DFT results

formula; case; method; remark; result
amorphous Ga-Zn oxide (Ga:Zn = 1:1); O atom (bonded to 3 Ga at 1.87 to 1.89 Å), defect-free, quenched sample 6; LAK on r2SCAN geometries; "such values missed their lab check; a learned potential made the glass"; C_Q(¹⁷O) 5.01 MHz
amorphous In2O3; "O atom (bonded to 4 In; 2.60 Å from the defect) at an O vacancy with one H 3.8 Å away (charge -1; as H on metal; the missing O was bonded to 3 In; the metals nearest to the vacant site are In at 1.8 Å, In at 1.9 Å, In at 2.2 Å, In at 3.5 Å and In at 3.5 Å)"; r²SCAN; "such values missed their lab check; a learned potential made the glass; it may ionize in a larger cell; metals trap two of the electrons, and in HSE06 such forms are almost never as stable as charge +1"; "C_Q(¹⁷O) -3.51 MHz; η_Q 0.34"
In-Ga-O in the amorphous phase (In:Ga at. ratio 1:1); O atom (bonded to 2 In and 1 Ga at 1.88 to 2.18 Å), pristine, quenched model 6; r2SCAN with semicore states; "such values missed their lab check; a learned potential made the glass"; C_Q(¹⁷O) 2.74 MHz
amorphous 1:2:1 indium-gallium-zinc oxide; "O atom (bonded to 2 Ga and 2 Zn; 3.10 Å from the defect) at an O vacancy (charge 0; the missing O was bonded to 1 In and 2 Ga; nearest metals Ga at 1.6 Å, In at 1.9 Å, Ga at 2.4 Å, Zn at 2.8 Å and In at 3.6 Å)"; LAK on r2SCAN geometries; "such values missed their lab check; a learned potential made the glass"; C_Q(¹⁷O) -1.51 MHz
Ga-Zn-O in the amorphous phase (Ga:Zn at. ratio 1:5); "O atom (bonded to 1 Ga and 3 Zn; 3.69 Å from the defect) at an O vacancy holding two H (charge +2; as one H on metal and a hydroxyl; the missing O was bonded to 1 Ga and 3 Zn; nearest metals Ga at 1.7 Å, Zn at 2.1 Å, Zn at 2.1 Å, Zn at 2.3 Å and Zn at 3.4 Å)"; LAK on r2SCAN geometries; "such values missed their lab check; a learned potential made the glass"; C_Q(¹⁷O) 2.24 MHz
Ga-Zn-O in the amorphous phase (Ga:Zn at. ratio 5:1); "O atom (bonded to 3 Ga; 2.68 Å from the defect) at an O vacancy with one H 3.9 Å away (charge +1; as H on metal; the missing O was bonded to 3 Ga; the metals nearest to the vacant site are Ga at 1.8 Å, Ga at 2.1 Å, Ga at 2.4 Å, Ga at 2.9 Å and Ga at 3.2 Å)"; HSE06 on r2SCAN geometries; "such values missed their lab check; a learned potential made the glass"; C_Q(¹⁷O) 5.63 MHz
In-Zn-O in the amorphous phase (In:Zn at. ratio 2:1); "O atom (of a hydroxyl; neighbours In at 2.25 Å (which has 5 O), In at 2.29 Å (6 O), In at 2.32 Å (6 O); H at 0.971 Å; 0.97 Å from the defect) at interstitial H (charge +1; as a hydroxyl; nearest metals Zn at 2.4 Å, In at 2.6 Å, Zn at 2.8 Å, In at 2.9 Å and In at 2.9 Å)"; HSE06 on r2SCAN geometries; "such values missed their lab check; a learned potential made the glass"; "C_Q(¹⁷O) -5.85 MHz; η_Q 0.49"
In-Ga-O in the amorphous phase (In:Ga at. ratio 1:5); "O atom (neighbours Ga at 1.85 Å (which has 5 O), Ga at 1.88 Å (5 O), Ga at 1.94 Å (4 O); 2.62 Å from the defect) at an O vacancy (charge 0; the missing O was bonded to 3 Ga; nearest metals Ga at 1.5 Å, Ga at 1.6 Å, Ga at 2.1 Å, Ga at 3.3 Å and Ga at 3.4 Å)"; HSE06 on r2SCAN geometries; "such values missed their lab check; a learned potential made the glass"; "C_Q(¹⁷O) 6.20 MHz; η_Q 0.39"
In-Ga-O in the amorphous phase (In:Ga at. ratio 3:1); "O atom (bonded to 4 In; 2.98 Å from the defect) at interstitial H (charge -1; as a hydroxyl; nearest metals In at 2.5 Å, Ga at 2.7 Å, In at 2.8 Å, In at 2.8 Å and In at 3.1 Å)"; LAK on r2SCAN geometries; "such values missed their lab check; a learned potential made the glass; metals trap two of the electrons, and in HSE06 such forms are almost never as stable as charge +1"; C_Q(¹⁷O) 2.48 MHz
In-Zn-O in the amorphous phase (In:Zn at. ratio 1:1); "O atom (bonded to 2 In and 2 Zn; 3.23 Å from the defect) at an O vacancy (charge +2; the missing O was bonded to 2 In and 2 Zn; nearest metals In at 2.2 Å, Zn at 2.3 Å, Zn at 2.5 Å, In at 2.7 Å and Zn at 2.9 Å)"; LAK on r2SCAN geometries; "such values missed their lab check; a learned potential made the glass; includes a lasting rearrangement of the glass"; C_Q(¹⁷O) -1.79 MHz
low-density amorphous structure of InGaZnO4 at 4.75 grams per cubic centimetre; "O atom (bonded to 1 In, 1 Ga and 1 Zn; 3.14 Å from the defect) at an O vacancy holding one H (charge +1; as H on metal; the missing O was bonded to 2 In and 1 Ga; nearest metals Ga at 1.7 Å, In at 2.2 Å, In at 2.3 Å, Ga at 3.0 Å and Zn at 3.1 Å)"; LAK on r2SCAN geometries; "such values missed their lab check; a learned potential made the glass"; C_Q(¹⁷O) -3.51 MHz
amorphous In-Ga-Zn oxide (In:Ga:Zn = 1:4:1); "O atom (bonded to 3 In and 1 Ga; 2.69 Å from the defect) at an O vacancy holding one H (charge +1; as H on metal; the missing O was bonded to 2 Ga; nearest metals Ga at 1.8 Å, Ga at 2.4 Å, Zn at 2.7 Å, Ga at 2.9 Å and Zn at 3.0 Å)"; HSE06 on r2SCAN geometries; "such values missed their lab check; a learned potential made the glass"; C_Q(¹⁷O) 2.52 MHz
amorphous 2:1:2 indium-gallium-zinc oxide; "O atom (bonded to 2 In and 1 Zn; 3.02 Å from the defect) at interstitial H (charge -1; as H on metal; nearest metals Zn at 1.6 Å, Ga at 2.9 Å, In at 3.0 Å, Zn at 3.0 Å and In at 3.5 Å)"; LAK on r2SCAN geometries; "such values missed their lab check; a learned potential made the glass; usually not the lowest form at this charge"; C_Q(¹⁷O) 4.07 MHz
amorphous 2:3:1 indium-gallium-zinc oxide; O atom (bonded to 2 In and 1 Ga at 1.84 to 2.16 Å), pristine, quenched model 8; r2SCAN with semicore states; "such values missed their lab check; a learned potential made the glass"; C_Q(¹⁷O) 4.56 MHz
amorphous 3:2:1 indium-gallium-zinc oxide; "O atom (bonded to 4 In; 2.82 Å from the defect) at an O vacancy with two H 2.1 and 4.1 Å away (charge +2; as one H on metal and a hydroxyl; the missing O was bonded to 1 In and 2 Ga; the metals nearest to the vacant site are Ga at 2.4 Å, In at 2.5 Å, Ga at 2.6 Å, In at 3.2 Å and In at 3.3 Å)"; r²SCAN; "such values missed their lab check; a learned potential made the glass"; "C_Q(¹⁷O) 3.12 MHz; η_Q 0.56"
In-Zn-O in the amorphous phase (In:Zn at. ratio 1:2); "O atom (bonded to 1 In and 3 Zn; 2.95 Å from the defect) at an O vacancy holding two H (charge 0; as two H on metals; the missing O was bonded to 2 In and 1 Zn; nearest metals Zn at 1.8 Å, In at 1.9 Å, In at 2.4 Å, In at 3.1 Å and Zn at 3.6 Å)"; LAK on r2SCAN geometries; "such values missed their lab check; a learned potential made the glass"; C_Q(¹⁷O) 2.66 MHz
amorphous In-Ga oxide (In:Ga = 1:2); "O atom (bonded to 3 Ga; 3.51 Å from the defect) at an O vacancy holding one H (charge +1; as H on metal; the missing O was bonded to 1 In and 2 Ga; nearest metals Ga at 1.7 Å, In at 2.2 Å, Ga at 2.4 Å, In at 3.2 Å and Ga at 3.6 Å)"; r²SCAN; "such values missed their lab check; a learned potential made the glass"; "C_Q(¹⁷O) 5.70 MHz; η_Q 0.20"
amorphous 5:1:6 indium-gallium-zinc oxide; "O atom (bonded to 1 In, 1 Ga and 1 Zn; 3.25 Å from the defect) at an O vacancy holding two H (charge 0; as one H on metal and a hydroxyl; the missing O was bonded to 2 In and 1 Ga; nearest metals Ga at 1.9 Å, In at 2.3 Å, In at 2.5 Å, Zn at 3.2 Å and Zn at 3.8 Å)"; LAK on r2SCAN geometries; "such values missed their lab check; a learned potential made the glass; it may ionize in a larger cell"; C_Q(¹⁷O) 3.50 MHz
In-Zn-O in the amorphous phase (In:Zn at. ratio 1:3); O atom (bonded to 1 In and 3 Zn at 1.93 to 2.18 Å), pristine, quenched model 7; r2SCAN with semicore states; "such values missed their lab check; a learned potential made the glass"; C_Q(¹⁷O) -1.43 MHz
amorphous In-Ga oxide (In:Ga = 2:1); "O atom (bonded to 4 In; to 4 In and 1 Ga without the defect; 2.60 Å from the defect) at an O vacancy with one H 4.1 Å away (charge -1; as H on metal; the missing O was bonded to 1 In and 2 Ga; the metals nearest to the vacant site are In at 1.6 Å, In at 1.6 Å, In at 2.9 Å, In at 3.2 Å and Ga at 3.5 Å)"; r²SCAN; "such values missed their lab check; a learned potential made the glass; metals trap two of the electrons, and in HSE06 such forms are almost never as stable as charge +1"; "C_Q(¹⁷O) 2.07 MHz; η_Q 0.50"
amorphous In-Zn oxide (In:Zn = 1:5); "O atom (bonded to 1 In and 3 Zn; 3.44 Å from the defect) at interstitial H (charge -1; as a hydroxyl; nearest metals Zn at 2.4 Å, Zn at 2.4 Å, Zn at 2.7 Å, Zn at 2.7 Å and Zn at 3.0 Å)"; r²SCAN; "such values missed their lab check; a learned potential made the glass; it may ionize in a larger cell; metals trap two of the electrons, and in HSE06 such forms are almost never as stable as charge +1; includes a lasting rearrangement of the glass"; "C_Q(¹⁷O) 2.61 MHz; η_Q 0.83"
amorphous Ga-Zn oxide (Ga:Zn = 2:1); O atom (bonded to 2 Ga and 2 Zn at 1.85 to 2.15 Å), defect-free, quenched sample 3; r2SCAN with semicore states; "such values missed their lab check; a learned potential made the glass"; C_Q(¹⁷O) -2.54 MHz
amorphous 10:1:1 indium-gallium-zinc oxide; "O atom (bonded to 3 In and 1 Zn; 3.50 Å from the defect) at interstitial H (charge -1; as H on metal; nearest metals In at 1.8 Å, In at 2.8 Å, Zn at 2.9 Å, Ga at 3.2 Å and In at 3.2 Å)"; r²SCAN; "such values missed their lab check; a learned potential made the glass; usually not the lowest form at this charge; includes a lasting rearrangement of the glass"; "C_Q(¹⁷O) 2.51 MHz; η_Q 0.61"
In-Zn-O in the amorphous phase (In:Zn at. ratio 5:1); "O atom (bonded to 3 In; 3.38 Å from the defect) at an O vacancy (charge +2; the missing O was bonded to 2 In and 2 Zn; nearest metals Zn at 2.3 Å, In at 2.4 Å, In at 2.4 Å, Zn at 2.7 Å and In at 3.8 Å)"; r²SCAN; "such values missed their lab check; a learned potential made the glass"; "C_Q(¹⁷O) 5.33 MHz; η_Q 0.49"
amorphous 4:1:1 indium-gallium-zinc oxide; "O atom (bonded to 2 In and 1 Zn; 3.60 Å from the defect) at an O vacancy (charge 0; the missing O was bonded to 4 In; nearest metals In at 2.0 Å, In at 2.1 Å, In at 2.5 Å, In at 2.7 Å and Ga at 3.4 Å)"; LAK on r2SCAN geometries; "such values missed their lab check; a learned potential made the glass"; C_Q(¹⁷O) 3.66 MHz